Computed values

According to r²SCAN, Zn₈Pd₂₄RhY₆Ba₆ [R3m] has a density ρ of 8.35 g/cc, an energy above the convex hull of competing phases of 71 meV/atom, a crystal binding energy relative to isolated atoms of 4.07 eV per atom and a DOS at E_F of 0.37 per eV per atom. At the rev-vdW-DF2 level, Mo₃Te₃S [R3̄] shows a volume of 23.9 Å^3/atom. At the r²SCAN level, the (001) surface of Ta2Ag [C2/m] shows a surface formation energy of 0.88 J/m^2. According to HSE06, NaLiIn2Te4 [R-3m] has a calculated bandgap energy of 0.37 eV.